Computed values

With r2SCAN0, we obtain for Al5InGa2P2As6 in #8 (remark: doubtful: it includes the strain energy of another functional's geometry) an E_mix (ref. In3GaPAs3 and Al3GaPAs3, both P3m1) of 0.864 meV/atom.